Computed values

binary-encounter-Bethe (BEB) theory on G0W0 levels//ωB97X-D3(BJ) gives gaseous BH2(CF3) (name: (trifluoromethyl)borane) (remark: not checked against measurements) a total electron impact ionisation cross-section at 15 eV of 0.120 Å², a total electron impact ionisation cross-section at 20 eV of 1.13 Å², a total electron impact ionisation cross-section at 30 eV of 3.51 Å², a total electron impact ionisation cross-section at 50 eV of 6.02 Å², a total electron impact ionisation cross-section at 70 eV of 7.01 Å² and a total electron impact ionisation cross-section at 100 eV of 7.40 Å².